First-principles data

* reaction CO2* → CO* + O* on Al/Ni-terminated NiAl(110) precovered with 8.5 CO per nm², simulation cell of 0.94 nm² in the surface plane: rev-vdW-DF2 (remark: not checked against measurements; the surface itself rearranges) reaction energy (each species adsorbed separately) -0.31 eV